At the DD-RSH-CAM level, a barium dopant on an aluminum site in CuAu-I GaAlAs2 (an ordered alloy) (remark: this method missed its lab check) shows a highest stable charge of 1 e and a lowest stable charge of -1 e.

At the r²SCAN+rVV10 with HSE06 band edges level, an iridium dopant on a molybdenum site in 2H-molybdenum(IV) telluride (remark: a further charge may be stable) shows a highest stable charge of 1 e and a lowest stable charge of -1 e.

According to DD-RSH-CAM, nickel in an interstitial position in cubic dysprosium sesquioxide (Dy2O3) (space group Ia-3, #206) (remark: a lower state may be missing; a further charge may be stable; the carriers may be the host's own; a charge may not be stable; this method missed its lab check) has a highest stable charge of 4 e.

At the hybrid DFT (HSE06) level, a platinum dopant on a cadmium site in zinc-blende cadmium monosulfide shows a highest stable charge of 1 e and a lowest stable charge of -1 e.

According to r²SCAN+rVV10 with HSE06 band edges, interstitial Cu in Ge4SeS3 (space group P-1) (an ordered alloy) (remark: a lower state may be missing) has a highest stable charge of 1 e and a lowest stable charge of -1 e.

At the r²SCAN with HSE06 band edges level, a boron dopant on a zinc site in cubic Zn4SeS3 (space group P-43m, #215) (an ordered alloy) (remark: a further charge may be stable; this method missed its lab check) shows a highest stable charge of 1 e and a lowest stable charge of -1 e.

At the hybrid DFT (HSE06) level, a calcium dopant on a zirconium site in hafnium zirconate (HfZrO4) (space group P21, #4) (an ordered alloy) (remark: a further charge may be stable) shows a highest stable charge of 0.00 e and a lowest stable charge of -2 e.

At the DD-RSH-CAM level, a hafnium dopant on an aluminum site in tetragonal GaAlSb2 (space group P-4m2, #115) (an ordered alloy) (remark: this method missed its lab check) shows a highest stable charge of 1 e and a lowest stable charge of 0.00 e.

At the hybrid DFT (HSE06) level, a sulfur dopant on an oxygen site in rhombohedral barium metatitanate (remark: a further charge may be stable) shows a highest stable charge of 4 e and a lowest stable charge of 0.00 e.

At the hybrid DFT (HSE06) level, a palladium dopant on an antimony site in stibnite diantimony trisulfide (on the 4c site with 5 S neighbours at a mean 2.70 Å) shows a highest stable charge of 1 e and a lowest stable charge of -3 e.

At the dielectric-dependent range-separated hybrid r²SCAN level, arsenic atom replacing molybdenum in a free-standing 2H-MoS2 monolayer shows a highest stable charge of 1 e and a lowest stable charge of -1 e.

According to hybrid DFT (HSE06), Nb on Zn's site in zinc-blende ZnS (space group F-43m) (remark: a charge may not be stable) has a highest stable charge of 3 e.